First-principles data

HSE06 (relaxed in HSE06) gives N on O's site in amorphous InGaZnO4 (mean over sites) (remark: a learned potential made the glass; not checked against measurements, and a related check on crystals missed; the RPA puts such levels lower in energy) a transition level ε(−1/+1) measured down from the CBM of 0.96 eV.
ωB97M-V//ωB97X-D3(BJ) gives the dissociation of gaseous MoCl$_{2}$Br$_{3}$⁺ into MoCl$_{2}$Br$_{2}$ and Br⁺ (remark: not checked against measurements; a ground state's spin is unsure) a dissociation energy at 0 K of 3.45 eV.
transition-state theory on r2SCAN+rVV10 gives tetrakis(dimethylamido)hafnium adsorbed on a full inhibitor layer of trimethoxy(phenyl)silane (bound by SiPh(OMe)3 + H* → SiC8H11O2* + CH4O; 2.1 per nm²), less one molecule per cell, on amorphous SiO$_{2}$ film surface with an areal OH density of 4.1/nm² (1.45 nm² cell, gas at 10 Pa) (remark: not checked against measurements; one patch of a glass that a learned potential made; the reference layer relaxed to a lower form; the slab has a lower form; with estimated vibrations) a base-10 logarithm of the equilibrium fractional coverage of the intact adsorbate at 250 °C, without reactions of -6.4.
r2SCAN+rVV10//rev-vdW-DF2 predicts that MoO(acac)2(OH) adsorbed on Mo(110) (acac: acetylacetonate) (remark: the same calculation in rev-vdW-DF2 missed its lab check; some starts fell apart, so it may be short-lived) has a formation energy referenced to solid Mo and gas-phase CH$_{4}$, H$_{2}$O and H$_{2}$ of 4.38 eV.
transition-state theory on rev-vdW-DF2//r2SCAN+rVV10 predicts that the reaction C6H6N* + NH3 → aniline + NH2* at a full inhibitor layer of aniline (bound by aniline → C6H6N* + ½ H2; 1.9 per nm²) on clean Ru(0001) (1.57 nm² cell, gas at 10 Pa) (remark: r2SCAN+rVV10 missed its lab check on layers' densities and losses; the loss may only thin the layer) has a log10(net TOF / s⁻¹) at 150 °C, without competing reactions of -15.1, a log10(net TOF / s⁻¹) at 250 °C, without competing reactions of -10.8, a log10(net TOF / s⁻¹) at 350 °C, without competing reactions of -8.0 and a log10(net TOF / s⁻¹) at 450 °C, without competing reactions of -5.9.
r2SCAN molecular dynamics gives the recoil ejection of HfF from the surface of initially bare monoclinic HfO2(-111), then modified (O replaced by 2 F: 5.3 per nm²) (kick along the outward normal to the group HfF as a whole, which has 3 Hf-O and 4 Hf-F bonds to the surface and whose Hf lies 1.86 Å below the highest atom, 1.31 nm² cell at 0 K, one trajectory after a recoil of 20.54 eV) (remark: may be off, as the trajectory didn't conserve energy well) a peak restoring force on the HfF group of 7.80 eV/Å, a height gain of the HfF at peak restoring force of 1.96 Å, an off-normal angle of the HfF$_{3}$O trajectory as it gets clear of the surface of 23 deg, an in-plane translational energy of HfF$_{3}$O on leaving the surface of 0.61 eV, an internal (rotational + vibrational) kinetic energy of the ejected HfF$_{3}$O as it comes clear of 1.69 eV and a slab kinetic energy as HfF$_{3}$O clears the surface of 2.24 eV.